Simulation summary

trigonal LaPd₂Sb₂Zr [P3̄m1, #164]; BEEF-vdW; calculated VBM–CBM gap 0.00 eV
tetragonal K₂Na₂OSe [P4mm, #99], -0.8% (100) biaxial strain; GGA-PBEsol; calculated VBM–CBM gap 1.78 eV